Simulation summary

We ran harmonic transition-state theory on optB88-vdW//rev-vdW-DF2 on the Langmuir–Hinshelwood reaction PtCl₂(CO)₂* + H* → PtCl(CO)₂* + HCl* on the Si termination of PtSi(011) (axis convention b < a < c) (remark: the same calculation in rev-vdW-DF2 missed its lab check on barriers; a pose with a barely broken bond is lower; further bonds break past the saddle) and found that its lg(kf/s⁻¹) at 200 °C, site-normalised, unit coverages is 4.9, its lg(kf/s⁻¹) at 300 °C, site-normalised, unit coverages is 6.4 and its lg(kf/s⁻¹) at 400 °C, site-normalised, unit coverages is 7.4.
We ran harmonic transition-state theory on rev-vdW-DF2 on the reaction CH2NH2* → CHNH2* + H* on N-terminated ε-TaN(10-11) (remark: this method missed its lab check on barriers) and found that its log10 of the rate constant of the forward reaction in s⁻¹ at 200 °C is 5.6, its log10 of the rate constant of the forward reaction in s⁻¹ at 300 °C is 6.8, its log10 of the rate constant of the forward reaction in s⁻¹ at 400 °C is 7.7 and its log₁₀(k_−1/s⁻¹), reverse step, per site with θ = 1 for each reacting adsorbate, T = 300 °C is 1.2.
We ran harmonic transition-state theory on rev-vdW-DF2 on the surface step BO* -> B* + O* on MnP-type RhSi (011), Si-terminated, in the b < a < c axis setting (remark: this method missed its lab check on barriers) and found that its log10 of the rate constant of the forward reaction in s⁻¹ at 200 °C is -13.7, its log10 of the rate constant of the forward reaction in s⁻¹ at 300 °C is -9.0, its log10 of the rate constant of the forward reaction in s⁻¹ at 400 °C is -5.7 and its log₁₀(k_−1/s⁻¹), reverse step, per site with θ = 1 for each reacting adsorbate, T = 300 °C is 11.6.
When the reaction RuH(PF2)2(PF3)* → RuH(PF2)(PF3)* + PF2* on Ru(0001) is calculated with harmonic transition-state theory on rev-vdW-DF2 (remark: this method missed its lab check on barriers; an earlier saddle may be higher), the log10 of the rate constant of the forward reaction in s⁻¹ at 200 °C is 6.4, the log10 of the rate constant of the forward reaction in s⁻¹ at 300 °C is 7.5, the log10 of the rate constant of the forward reaction in s⁻¹ at 400 °C is 8.2 and the log₁₀(k_−1/s⁻¹), reverse step, per site with θ = 1 for each reacting adsorbate, T = 300 °C is 9.6.
We ran harmonic transition-state theory on RPBE//rev-vdW-DF2 on the reaction Al(CH3)3Cl* + MoO2Cl* → Al(CH3)2Cl* + MoO2(CH3)Cl* on Mo(110) (remark: a pose with a barely broken bond is lower; a lower minimum lies just before the saddle; only an estimate, as no saddle converged; further bonds break past the saddle) and found that its lg(kf/s⁻¹) at 200 °C, site-normalised, unit coverages is -0.3, its lg(kf/s⁻¹) at 300 °C, site-normalised, unit coverages is 1.6 and its lg(kf/s⁻¹) at 400 °C, site-normalised, unit coverages is 2.9.
We ran harmonic transition-state theory on optB88-vdW//rev-vdW-DF2 on the reaction AlCpCl* → Al(Cp)* + Cl* on Al-terminated γ-TiAl(110) (remark: the same calculation in rev-vdW-DF2 missed its lab check on barriers) and found that its log10 of the rate constant of the forward reaction in s⁻¹ at 200 °C is 10.1, its log10 of the rate constant of the forward reaction in s⁻¹ at 300 °C is 10.6, its log10 of the rate constant of the forward reaction in s⁻¹ at 400 °C is 10.9 and its log₁₀(k_−1/s⁻¹), reverse step, per site with θ = 1 for each reacting adsorbate, T = 300 °C is 12.6.
When SiCl₂CH₂CHCH₂* → CH₂CHCH₂* + SiCl₂* on Si-terminated IrSi(011) (lattice parameters b < a < c) is calculated with harmonic transition-state theory on optB88-vdW//rev-vdW-DF2 (remark: the same calculation in rev-vdW-DF2 missed its lab check on barriers), the log10 of the rate constant of the forward reaction in s⁻¹ at 200 °C is 5.9, the log10 of the rate constant of the forward reaction in s⁻¹ at 300 °C is 7.3, the log10 of the rate constant of the forward reaction in s⁻¹ at 400 °C is 8.2 and the log₁₀(k_−1/s⁻¹), reverse step, per site with θ = 1 for each reacting adsorbate, T = 300 °C is 4.9.
We ran harmonic transition-state theory on optB88-vdW//rev-vdW-DF2 on CH₃CHC* → CH₂CHC* + H* on Co(0001) (remark: the same calculation in rev-vdW-DF2 missed its lab check on barriers) and found that its log10 of the rate constant of the forward reaction in s⁻¹ at 200 °C is 4.0, its log10 of the rate constant of the forward reaction in s⁻¹ at 300 °C is 5.5, its log10 of the rate constant of the forward reaction in s⁻¹ at 400 °C is 6.6 and its log₁₀(k_−1/s⁻¹), reverse step, per site with θ = 1 for each reacting adsorbate, T = 300 °C is 6.1.
We ran harmonic transition-state theory on RPBE//rev-vdW-DF2 on the bond-breaking step that turns adsorbed TiNCl₃ into adsorbed TiNCl₂ plus chlorine adatom on N/Ti-terminated TiN(100) and found that its log10 of the rate constant of the forward reaction in s⁻¹ at 200 °C is 6.6, its log10 of the rate constant of the forward reaction in s⁻¹ at 300 °C is 7.7, its log10 of the rate constant of the forward reaction in s⁻¹ at 400 °C is 8.5 and its log₁₀(k_−1/s⁻¹), reverse step, per site with θ = 1 for each reacting adsorbate, T = 300 °C is 7.3.
When Mo(OH)(a) → MoO(a) + H(a) on the Si-terminated (110) face of Mo₅Si₃ is calculated with harmonic transition-state theory on optB88-vdW//rev-vdW-DF2 (remark: the same calculation in rev-vdW-DF2 missed its lab check on barriers; the barrier may be too low, as DFT didn't follow the whole path), the log10 of the rate constant of the forward reaction in s⁻¹ at 200 °C is 1.9, the log10 of the rate constant of the forward reaction in s⁻¹ at 300 °C is 3.7, the log10 of the rate constant of the forward reaction in s⁻¹ at 400 °C is 5.0 and the log₁₀(k_−1/s⁻¹), reverse step, per site with θ = 1 for each reacting adsorbate, T = 300 °C is 1.4.
We ran harmonic transition-state theory on rev-vdW-DF2 on loss of one H atom from adsorbed Si₃H₈ to the surface, forming SiH₃SiHSiH₃* and H*, on Si-terminated WSi₂(112) in the tetragonal phase (remark: this method missed its lab check on barriers) and found that its log10 of the rate constant of the forward reaction in s⁻¹ at 200 °C is 9.5, its log10 of the rate constant of the forward reaction in s⁻¹ at 300 °C is 9.9, its log10 of the rate constant of the forward reaction in s⁻¹ at 400 °C is 10.3, its log₁₀(k_−1/s⁻¹), reverse step, per site with θ = 1 for each reacting adsorbate, T = 300 °C is -1.1 and its base-10 logarithm of the reactive sticking coefficient at 300 °C is -2.1.
We ran harmonic transition-state theory on optB88-vdW//rev-vdW-DF2 on SiHCl₃* → SiCl₃* + H* on Si-terminated HfSi(210) (b < c < a) (remark: the same calculation in rev-vdW-DF2 missed its lab check on barriers; it probably has a faster way to split) and found that its log10 of the rate constant of the forward reaction in s⁻¹ at 200 °C is 12.6, its log10 of the rate constant of the forward reaction in s⁻¹ at 300 °C is 12.6, its log10 of the rate constant of the forward reaction in s⁻¹ at 400 °C is 12.6, its log₁₀(k_−1/s⁻¹), reverse step, per site with θ = 1 for each reacting adsorbate, T = 300 °C is 8.6 and its base-10 logarithm of the reactive sticking coefficient at 300 °C is 0.0.
When CH₃I(a) → CH₃(a) + I(a) on the (110) face of CsCl-prototype RuSi terminated by both Ru and Si is calculated with harmonic transition-state theory on optB88-vdW//rev-vdW-DF2 (remark: the same calculation in rev-vdW-DF2 missed its lab check on barriers), the log10 of the rate constant of the forward reaction in s⁻¹ at 200 °C is 3.8, the log10 of the rate constant of the forward reaction in s⁻¹ at 300 °C is 5.3, the log10 of the rate constant of the forward reaction in s⁻¹ at 400 °C is 6.4, the log₁₀(k_−1/s⁻¹), reverse step, per site with θ = 1 for each reacting adsorbate, T = 300 °C is -1.8 and the base-10 logarithm of the reactive sticking coefficient at 300 °C is -3.2.
When the RhCl₃* + AlI₂* → AlClI₂* + RhCl₂* step on the (110) surface of RhAl with mixed Al/Rh termination is calculated with harmonic transition-state theory on rev-vdW-DF2 (remark: this method missed its lab check on barriers; a pose with a barely broken bond is lower; close to its periodic image, so may depend on the cell's size), the lg(kf/s⁻¹) at 200 °C, site-normalised, unit coverages is 9.1, the lg(kf/s⁻¹) at 300 °C, site-normalised, unit coverages is 9.7, the lg(kf/s⁻¹) at 400 °C, site-normalised, unit coverages is 10.1 and the log₁₀(k_−1/s⁻¹), reverse step, per site with θ = 1 for each reacting adsorbate, T = 300 °C is 1.4.
When the reaction Ir(C2H4)2(acac)* + O* → Ir(CH3C(O)CC(CH3)O)(C2H4)2* + OH* on Ir(211) (acac: acetylacetonate) is calculated with harmonic transition-state theory on r²SCAN+rVV10//rev-vdW-DF2 (remark: the same calculation in rev-vdW-DF2 missed its lab check on barriers), the lg(kf/s⁻¹) at 200 °C, site-normalised, unit coverages is -5.1, the lg(kf/s⁻¹) at 300 °C, site-normalised, unit coverages is -2.0, the lg(kf/s⁻¹) at 400 °C, site-normalised, unit coverages is 0.3 and the log₁₀(k_−1/s⁻¹), reverse step, per site with θ = 1 for each reacting adsorbate, T = 300 °C is -15.4.
We ran harmonic transition-state theory on rev-vdW-DF2 on the elementary step CCO* + * → CO* + C* on W(110) (remark: this method missed its lab check on barriers) and found that its log10 of the rate constant of the forward reaction in s⁻¹ at 200 °C is 4.9, its log10 of the rate constant of the forward reaction in s⁻¹ at 300 °C is 6.5, its log10 of the rate constant of the forward reaction in s⁻¹ at 400 °C is 7.6 and its log₁₀(k_−1/s⁻¹), reverse step, per site with θ = 1 for each reacting adsorbate, T = 300 °C is 3.6.
We ran harmonic transition-state theory on rev-vdW-DF2 on the reaction BHN(C(CH3)(NCH3))(CH3)* → BN(C(CH3)(NCH3))(CH3)* + H* on Ni(111) (remark: this method missed its lab check on barriers) and found that its log10 of the rate constant of the forward reaction in s⁻¹ at 200 °C is 13.0, its log10 of the rate constant of the forward reaction in s⁻¹ at 300 °C is 13.1, its log10 of the rate constant of the forward reaction in s⁻¹ at 400 °C is 13.1 and its log₁₀(k_−1/s⁻¹), reverse step, per site with θ = 1 for each reacting adsorbate, T = 300 °C is 8.9.
When Rh(CH₂CHCH)* → Rh* + CH₂CHCH* on the Rh(211) surface is calculated with harmonic transition-state theory on rev-vdW-DF2 (remark: this method missed its lab check on barriers; the saddle has no imaginary mode on a rigid slab), the log10 of the rate constant of the forward reaction in s⁻¹ at 200 °C is 8.4, the log10 of the rate constant of the forward reaction in s⁻¹ at 300 °C is 9.1, the log10 of the rate constant of the forward reaction in s⁻¹ at 400 °C is 9.6 and the log₁₀(k_−1/s⁻¹), reverse step, per site with θ = 1 for each reacting adsorbate, T = 300 °C is 10.7.
When the dissociation of adsorbed Al(CH₃)F₂ into adsorbed AlF₂ and CH₃ on the Al-terminated RuAl(100) surface is calculated with harmonic transition-state theory on optB88-vdW//rev-vdW-DF2 (remark: the same calculation in rev-vdW-DF2 missed its lab check on barriers), the log10 of the rate constant of the forward reaction in s⁻¹ at 200 °C is -2.3, the log10 of the rate constant of the forward reaction in s⁻¹ at 300 °C is 0.4, the log10 of the rate constant of the forward reaction in s⁻¹ at 400 °C is 2.3, the log₁₀(k_−1/s⁻¹), reverse step, per site with θ = 1 for each reacting adsorbate, T = 300 °C is 6.0 and the base-10 logarithm of the reactive sticking coefficient at 300 °C is 0.0.
When the reaction Ni(CH2CHCH2)(Cp)* → Ni(cyclo[CCHCHCHCH])(CH2CHCH2)* + H* on Al/Ni-terminated NiAl(110) is calculated with harmonic transition-state theory on rev-vdW-DF2 (remark: this method missed its lab check on barriers), the log10 of the rate constant of the forward reaction in s⁻¹ at 200 °C is 5.0, the log10 of the rate constant of the forward reaction in s⁻¹ at 300 °C is 6.2, the log10 of the rate constant of the forward reaction in s⁻¹ at 400 °C is 7.1, the log₁₀(k_−1/s⁻¹), reverse step, per site with θ = 1 for each reacting adsorbate, T = 300 °C is -1.2 and the base-10 logarithm of the reactive sticking coefficient at 300 °C is -5.5.
We ran harmonic transition-state theory on RPBE//rev-vdW-DF2 on the reaction CH3* → CH2* + H* on Hf/N-terminated HfN(100) (remark: the program warned about an electronic state) and found that its log10 of the rate constant of the forward reaction in s⁻¹ at 200 °C is -4.5, its log10 of the rate constant of the forward reaction in s⁻¹ at 300 °C is -1.6, its log10 of the rate constant of the forward reaction in s⁻¹ at 400 °C is 0.5 and its log₁₀(k_−1/s⁻¹), reverse step, per site with θ = 1 for each reacting adsorbate, T = 300 °C is 5.7.
We ran harmonic transition-state theory on rev-vdW-DF2 on the reaction Ni(CH3N(CH3)CH2CHN(CH3)CH3)Cl2* → NiCl2* + CH3N(CH3)CH2CHN(CH3)CH3* on Ni-terminated δ-Ni2Si(100) (axes b < a < c) (remark: this method missed its lab check on barriers; the barrier may be far too high, as the path may not begin at the reactant's lowest pose) and found that its log10 of the rate constant of the forward reaction in s⁻¹ at 200 °C is 6.8, its log10 of the rate constant of the forward reaction in s⁻¹ at 300 °C is 7.8, its log10 of the rate constant of the forward reaction in s⁻¹ at 400 °C is 8.5 and its log₁₀(k_−1/s⁻¹), reverse step, per site with θ = 1 for each reacting adsorbate, T = 300 °C is 4.1.
When the reaction HCl* → Cl* + H* on Si-terminated tetragonal MoSi2(112) precovered with 8.1 Cl per nm² (1.24 nm² cell) is calculated with harmonic transition-state theory on r²SCAN+rVV10//rev-vdW-DF2 (remark: the same calculation in rev-vdW-DF2 missed its lab check on clean surfaces' barriers; the surface itself rearranges; the layer rearranges into a lower form than its reference; the layer has a lower arrangement that the search missed; counts from the reactant's rearranged layer; the top may be too high, as its layer is in a higher form than the reactant's; may include a further rebuilding of the surface), the log10 of the rate constant of the forward reaction in s⁻¹ at 200 °C is 4.4, the log10 of the rate constant of the forward reaction in s⁻¹ at 300 °C is 5.6 and the log10 of the rate constant of the forward reaction in s⁻¹ at 400 °C is 6.4.
When SiCl₂N(C(CH₃)(NCH₃))(CH₃)_ad → SiClN(C(CH₃)(NCH₃))(CH₃)_ad + Cl_ad on NiSi₂(111) (Si termination) is calculated with harmonic transition-state theory on rev-vdW-DF2 (remark: this method missed its lab check on barriers), the log10 of the rate constant of the forward reaction in s⁻¹ at 200 °C is 9.5, the log10 of the rate constant of the forward reaction in s⁻¹ at 300 °C is 10.0, the log10 of the rate constant of the forward reaction in s⁻¹ at 400 °C is 10.4 and the log₁₀(k_−1/s⁻¹), reverse step, per site with θ = 1 for each reacting adsorbate, T = 300 °C is 7.3.
We ran harmonic transition-state theory on rev-vdW-DF2 on iodine loss from adsorbed SiI₂CH₂CHCH₂ (SiI₂CH₂CHCH₂* → SiICH₂CHCH₂* + I*) on the Ni/Si-terminated NiSi(010) slab with bulk axes b < a < c (remark: this method missed its lab check on barriers) and found that its log10 of the rate constant of the forward reaction in s⁻¹ at 200 °C is 10.3, its log10 of the rate constant of the forward reaction in s⁻¹ at 300 °C is 10.7, its log10 of the rate constant of the forward reaction in s⁻¹ at 400 °C is 10.9 and its log₁₀(k_−1/s⁻¹), reverse step, per site with θ = 1 for each reacting adsorbate, T = 300 °C is 7.4.
We ran harmonic transition-state theory on rev-vdW-DF2 on the reaction Cu(cod)* → Cu(cyclo[CH2CH2CHCHCH2CHCHCH])* + H* on Al-terminated θ-CuAl2(001) (cod: 1,5-cyclooctadiene) (remark: this method missed its lab check on barriers; the barrier may be too low, as DFT didn't follow the whole path) and found that its log10 of the rate constant of the forward reaction in s⁻¹ at 200 °C is 1.8, its log10 of the rate constant of the forward reaction in s⁻¹ at 300 °C is 3.9, its log10 of the rate constant of the forward reaction in s⁻¹ at 400 °C is 5.4 and its log₁₀(k_−1/s⁻¹), reverse step, per site with θ = 1 for each reacting adsorbate, T = 300 °C is 4.0.
We ran harmonic transition-state theory on RPBE//rev-vdW-DF2 on the reaction SiIOH* → SiOH* + I* on Si-terminated Mo3Si(110) and found that its log10 of the rate constant of the forward reaction in s⁻¹ at 200 °C is 11.2, its log10 of the rate constant of the forward reaction in s⁻¹ at 300 °C is 11.5, its log10 of the rate constant of the forward reaction in s⁻¹ at 400 °C is 11.7 and its log₁₀(k_−1/s⁻¹), reverse step, per site with θ = 1 for each reacting adsorbate, T = 300 °C is 10.4.
We ran harmonic transition-state theory on optB88-vdW//rev-vdW-DF2 on the reaction Mo(N(CH3)2)4(NH2)* → Mo(N(CH3)2)4(NH)* + H* on Mo/N-terminated β-Mo2N(001) (remark: the same calculation in rev-vdW-DF2 missed its lab check on barriers) and found that its log10 of the rate constant of the forward reaction in s⁻¹ at 200 °C is 2.1, its log10 of the rate constant of the forward reaction in s⁻¹ at 300 °C is 4.0, its log10 of the rate constant of the forward reaction in s⁻¹ at 400 °C is 5.3 and its log₁₀(k_−1/s⁻¹), reverse step, per site with θ = 1 for each reacting adsorbate, T = 300 °C is -1.3.
We ran harmonic transition-state theory on r²SCAN+rVV10//rev-vdW-DF2 on the dissociation of adsorbed SiBr₃I into adsorbed SiBr₂I and adsorbed Br on the Si-terminated (021) surface of C49-TiSi₂ (indexed with a < c < b) (remark: the same calculation in rev-vdW-DF2 missed its lab check on barriers) and found that its log10 of the rate constant of the forward reaction in s⁻¹ at 200 °C is 9.3, its log10 of the rate constant of the forward reaction in s⁻¹ at 300 °C is 9.9, its log10 of the rate constant of the forward reaction in s⁻¹ at 400 °C is 10.3 and its base-10 logarithm of the reactive sticking coefficient at 300 °C is -3.1.
We ran harmonic transition-state theory on rev-vdW-DF2 on SiOC(CH₃)(CHC(CH₃)(O))(a) fragmentation to acac(a) + Si(a) on (111)-oriented copper (acac: acetylacetonate) (remark: this method missed its lab check on barriers) and found that its log10 of the rate constant of the forward reaction in s⁻¹ at 200 °C is 4.8, its log10 of the rate constant of the forward reaction in s⁻¹ at 300 °C is 6.2, its log10 of the rate constant of the forward reaction in s⁻¹ at 400 °C is 7.1 and its log₁₀(k_−1/s⁻¹), reverse step, per site with θ = 1 for each reacting adsorbate, T = 300 °C is 11.1.
We ran harmonic transition-state theory on optB88-vdW//rev-vdW-DF2 on the Al(C₂H₅)₂* + TaF₅* → Al(C₂H₅)₂F* + TaF₄* step on the (110) surface of Al₃Ta with Al termination (remark: the same calculation in rev-vdW-DF2 missed its lab check on barriers) and found that its lg(kf/s⁻¹) at 200 °C, site-normalised, unit coverages is 11.8, its lg(kf/s⁻¹) at 300 °C, site-normalised, unit coverages is 11.8, its lg(kf/s⁻¹) at 400 °C, site-normalised, unit coverages is 11.8 and its log₁₀(k_−1/s⁻¹), reverse step, per site with θ = 1 for each reacting adsorbate, T = 300 °C is 5.4.
When SiCl₃F(a) → SiCl₂F(a) + Cl(a) on the Si-terminated (111) face of CoSi₂ is calculated with harmonic transition-state theory on r²SCAN+rVV10//rev-vdW-DF2 (remark: the same calculation in rev-vdW-DF2 missed its lab check on barriers), the log10 of the rate constant of the forward reaction in s⁻¹ at 200 °C is 1.4, the log10 of the rate constant of the forward reaction in s⁻¹ at 300 °C is 3.3, the log10 of the rate constant of the forward reaction in s⁻¹ at 400 °C is 4.6, the log₁₀(k_−1/s⁻¹), reverse step, per site with θ = 1 for each reacting adsorbate, T = 300 °C is -4.9 and the base-10 logarithm of the reactive sticking coefficient at 300 °C is -9.7.